Compound  Theory  Remark  Log10 of the forward rate constant in s⁻¹ (200 °C)  Log10 of the forward rate constant in s⁻¹ (300 °C)  Log10 of the forward rate constant in s⁻¹ (400 °C)  Log10 of the backward rate constant in s⁻¹ (300 °C, per site at unit coverages)
CCC* dissociation into C2* and C* on Rh(211)  harmonic transition-state theory on r2SCAN+rVV10//rev-vdW-DF2  the same calculation in rev-vdW-DF2 missed its lab check on barriers; the slab's lower magnetic state isn't used  2.2  4.1  5.4  -6.1